Computed values

RhAl (Pm-3m), slip by 1/2[1-11] on (110), under 2% compressive biaxial strain in the plane by PBEsol on r²SCAN geometries (remark: not checked against measurements) -> GSFE at full slip (normal relaxation only) 1149 mJ/m²